formula, symmetry, system, functional, remark, energy ΔE above the bulk crystalline phase (T = 0 K) [eV/atom], excess energy per unit nominal surface area at 0 K [J/m2]
ditantalum nitride, P-3m1, "freestanding 0.65-nm-diameter nanowire oriented along the [0001] direction, 12 atoms per unit cell, composition Ta8N4", RPBE on rescaled r2SCAN geometries, not checked against measurements, 1.334, 2.54